Computed values

exit-channel complex of the gas-phase TaBr5 + Si2Cl6 → Ta(SiCl3)Br4 + SiBrCl3 silylation, multiplicity = 1 | PW6B95-D3(BJ)//ωB97X-D3(BJ) (remark: not checked against measurements) | enthalpy relative to the separated reactants at 298 K -5.0 kJ mol⁻¹
the reaction CNH2* → CNH* + H* on Al/Ru-terminated RuAl(110) | harmonic transition-state theory on optB88-vdW//rev-vdW-DF2 (remark: the same calculation in rev-vdW-DF2 missed its lab check on barriers) | decadic logarithm of the forward rate coefficient in s⁻¹ at 200 °C 0.3 | decadic logarithm of the forward rate coefficient in s⁻¹ at 300 °C 2.6 | decadic logarithm of the forward rate coefficient in s⁻¹ at 400 °C 4.2 | log10 k_b (s⁻¹ per site, unit coverages) at 300 °C 1.5
surface reaction Rh(CH2CHCH2)(CO)2* → Rh(CH2CCH2)(CO)2* + H* over MnP-structured RhSi(011), Si-terminated, axes b < a < c, with a preadsorbed Rh density of 20.2 per nm², surface cell area 1.58 nm² | harmonic transition-state theory on rev-vdW-DF2 (remark: this method missed its lab check on clean surfaces' barriers; an adsorbed state may be short-lived; it may split as it lands; the surface itself rearranges; may be too fast, as any rise to the separated fragments isn't counted) | decadic logarithm of the forward rate coefficient in s⁻¹ at 200 °C 5.5 | decadic logarithm of the forward rate coefficient in s⁻¹ at 300 °C 7.0 | decadic logarithm of the forward rate coefficient in s⁻¹ at 400 °C 8.0
CdTe, zirconium substitutional on cadmium, overall spin moment 0 μB when the defect charge is +2, 1 μB when it is +1 | HISS | mass-weighted atomic displacement between the relaxed +2 and +1 charge states 3.23 amu^½ Å | maximum ionic displacement between the +2 and +1 charge states 0.08 Å
CCN* → CN* + C* on Ni/Si-terminated NiSi(111) | harmonic transition-state theory on optB88-vdW//rev-vdW-DF2 (remark: the same calculation in rev-vdW-DF2 missed its lab check on barriers; the surface itself rearranges) | log10 k_b (s⁻¹ per site, unit coverages) at 300 °C 1.7
Si3H8* on N(CH3)2-precovered Si-terminated t-WSi2(112) (4.0 N(CH3)2 per nm²), surface cell area 1.24 nm² | rev-vdW-DF2 (remark: this method missed its lab check on clean surfaces) | adsorption energy (negative values indicate binding) -0.43 eV | shift in adsorption energy vs. the clean surface (positive if weaker) 0.11 eV
the aqueous cleavage of the Si-N bond of SiF3-N(SiH3)2 (a cluster model of silicon nitride) by acetic acid, 3 further explicit waters, etchant at 1 mol/L, associative path | PBE0-D3(BJ)/SMD//B3LYP-D4 (remark: this method missed its lab check) | reactant-complex free energy at 25 °C, referenced to the free reactants 31.2 kJ mol⁻¹ | Gibbs free energy of the first intermediate (adduct) relative to the separated reactants at 25 °C 12.9 kJ mol⁻¹ | Gibbs free energy of the second intermediate (adduct) relative to the separated reactants at 25 °C 12.4 kJ mol⁻¹ | ΔG‡ of TS3 (step with 2 H transfers) with respect to the separated reactants at 25 °C 43.7 kJ mol⁻¹ | relative free energy ΔG of the adduct INT3 at 25 °C with the separated reactants as reference 14.9 kJ mol⁻¹ | Gibbs energy of the fourth transition state relative to the separated reactants (Si-O forms and 3 H transfers, 25 °C) 44.0 kJ/mol
bare anatase TiO2(101), Si atom (bonded to H and 3 C) of intact adsorbed SiHMe3, coverage 0.86 per nm² | HSE06 ΔSCF on r2SCAN+rVV10 geometries (remark: not checked against measurements) | core-level Si 2p3/2 binding-energy shift (relative to Si bonded to H and 3 C in gaseous SiHMe3) -0.06 eV
gas-phase oxidative addition Rh(acac)(COD) + CH3CH2I → Rh(C2H5)(acac)(COD)I, acac: acetylacetonate, cod: 1,5-cyclooctadiene | PBE0-D3(BJ)//ωB97X-D3(BJ) (remark: the same calculation in ωB97M-V missed its lab check on activation energies; backside and radical paths weren't searched) | ΔH‡(298 K) relative to separated reactants on the singlet surface 129.4 kJ mol⁻¹
a-InGaZnO (In:Ga:Zn = 10:1:1), In atom (bonded to 6 O at 2.13 to 2.42 Å), sample 6, generated by quenching, no defect introduced | r2SCAN with semicore states (remark: such values missed their lab check, which had only other elements; a learned potential made the glass) | ¹¹⁵In C_Q -188 MHz
gas-phase formation of MoCl2F3 and HCl from MoCl3F2 and HF by protonolysis | PW6B95-D3(BJ)//ωB97X-D3(BJ) (remark: the same calculation in ωB97M-V missed its lab check on transition metals' reaction enthalpies) | enthalpy change of the reaction at 298 K 0.4 kJ mol⁻¹
Na_Nb in a-Ni60Nb40, average over sites | DFT (r2SCAN) (remark: not checked against measurements; a learned potential made the glass; only 2 sites gave a value) | E_f of the substitutional defect relative to bulk Na and bulk Nb 2.21 eV
monoclinic ZrO2 (P21/c), Ga on Zr's site next to interstitial F, charge -1, spin 1/2, about C1 symmetry | r2SCAN on HSE06 geometries (remark: this charge is never the stable one) | sum of F atomic spin populations 0.00 electrons | sum of Ga atomic spin populations 0.00 electrons | sum of O atomic spin populations 1.03 electrons | sum of Zr atomic spin populations -0.04 electrons
amorphous In-Ga-Zn oxide (In:Ga:Zn = 1:3:2), O atom (bonded to 3 Ga at 1.83 to 2.00 Å), defect-free, quenched sample 6 | LAK on r2SCAN geometries (remark: such values missed their lab check; a learned potential made the glass) | ¹⁷O C_Q 3.49 MHz
bare Mo(110), surface Mo atom (bonded to H and 10 Mo, and to Al of the adsorbate; level with the adsorbate-free surface's top heavy atom; one of 3 alike) beside intact adsorbed AlH3(NMe3), coverage 0.89 per nm² | r2SCAN ΔSCF on r2SCAN+rVV10 geometries (remark: its lab check passed, but had no case like this; at best metastable, as a reacted form is lower) | Mo 3d5/2 core-level binding energy relative to E_F (calibrated against one experimental peak) 227.63 eV | XPS chemical shift of Mo 3d5/2 from the substrate component -0.27 eV | initial-state part of BE(Mo 3d5/2) − BE(substrate Mo 3d5/2) -0.21 eV | Mo 3d5/2 core-level shift from the substrate line (final-state part only) -0.06 eV
substitutional Zn on an Al site near the amorphous Al2O3/amorphous InGaZnO4 interface, a-Al2O3 side, 0.4 Å from interface 2, site with 4 O nearest neighbors | DFT (r2SCAN) (remark: one site in one model; shallow levels aren't counted) | stable charge state at the VBM of amorphous InGaZnO4 0.00 e | stable charge state with the Fermi level at the conduction band minimum of a-InGaZnO4 -1 e
V_O with 2 added H near the a-La2O3/a-HfO2 interface, depth in a-HfO2 = 0.5 Å, relative to interface 1 | hybrid DFT (HSE06) (remark: one site in one model; this method missed its lab check) | one third of the trace of the 139La hyperfine tensor A, atom with the most spin, charge state -1 257.4 MHz
slab of Ge(100)-(2×1) with one OH and one H bonded to every dimer, OH lining one side of the row and H the other, etch step (*Ge)2(*GeH)Ge(OH) + HBr(g) → (*Ge)2GeBr(OH) + *GeH2 (HBr breaking the Ge-Ge dimer bond), Ge centre, initial d(Ge–O) = 1.80 Å, d(Ge–Ge) = 2.44, 2.45, 2.51 Å, breaking the bond initially 2.51 Å long, 1.28 nm² cell | r2SCAN+rVV10 (remark: a proton is already shared or passed in the adsorbed state) | ZPE correction to E_a (adsorbed state → TS) -0.17 eV | zero-point energy term in the adsorption energy of the pre-reaction complex 0.15 eV
Ag (Fm-3m), in shear on (111) along [-1-12], other stresses relaxed | DFT (PBEsol) | Cauchy shear stress at 1.4% shear strain 0.34 GPa | Cauchy shear stress at 3.5% shear strain 0.94 GPa | Cauchy shear stress at 7% shear strain 2.05 GPa | Cauchy shear stress at 10.5% shear strain 3.19 GPa
the reaction Rh(EtCp)(chd)* → Rh(chd)* + (EtCp)* on Rh(211) precovered with 1.1 (EtCp) per nm², 1.78 nm² cell, chd: 1,3-cyclohexadiene | r2SCAN+rVV10//rev-vdW-DF2 (remark: the same calculation in rev-vdW-DF2 missed its lab check on clean surfaces' barriers; DFT didn't follow the whole path; the slab's lower magnetic state isn't used; the clean surface's value is doubtful) | transition-state destabilization relative to the clean surface, both energies referenced to the gas (positive = less stable) 0.33 eV
the aqueous cleavage of the In-N bond of InCl2(H2O)-NHIn(OH)2(H2O) (a cluster model of InN) by acid hydrolysis with H3O⁺, 3 further explicit waters, etchant at 1 mol/L, hydrolysis | ωB97M-V/C-PCM//B3LYP-D4 (remark: this method missed its lab check; includes the metal's uptake of water; the metal may hold too few waters; forms with a further bridge, which can be much lower, were left out) | reactant-complex free energy at 25 °C, referenced to the free reactants -93.3 kJ mol⁻¹ | G_rel(TS) referenced to separated reactants, In-N bond cleavage plus H transfer, 25 °C -18.5 kJ mol⁻¹ | relative free energy of the product complex (PC) at 25 °C, with the sum of the isolated reactants set to zero -89.6 kJ mol⁻¹
β-Si3N4(0001) with 6.0 F and 6.0 NH per nm², etch step (*N)2(*NH)SiF + HF(g) → (*N)(*NH)SiF2 + *NH (HF breaking the Si-N back bond (to *N)), 1.50 nm² cell | rev-vdW-DF2//r2SCAN+rVV10 (remark: not checked against measurements) | initial-state adsorption energy E_ad (negative for binding) -0.17 eV
HfZrO4 (Pc, monoclinic), tungsten substitutional on hafnium adjacent to a gallium substitutional on hafnium, polar orthorhombic phase, Hf and Zr in alternate (001) planes, charge -2, spin 3/2, about C1 symmetry, nucleus: O with 1 Ga at 1.93 Å, 1 W at 2.10 Å and 1 Zr at 2.13 Å, 2.1 Å from the atom with the most spin | hybrid DFT (HSE06) | principal component of A(¹⁷O) with the smallest absolute value -0.17 MHz | ¹⁷O A-tensor eigenvalue of intermediate magnitude -4.01 MHz | ¹⁷O principal hyperfine coupling constant (largest in magnitude) 4.27 MHz | core-polarization contribution to the ¹⁷O isotropic hyperfine coupling constant 1.74 MHz
wurtzite AlN (P63mc), Si on Al's site next to a vacancy of N, net spin 1 μB at charge -1 and 0 μB at charge -2, in a metastable form at charge -2 | DD-r2SCAN + one-dimensional multiphonon theory with HSE06 coupling (remark: one charge is never the lowest (negative U); a lower electronic state was found; depends on where the coupling is taken; such values missed their lab check badly, and real capture can be far faster) | direct multiphonon electron capture cross-section at room temperature, charge state -1 9.6e-20 cm²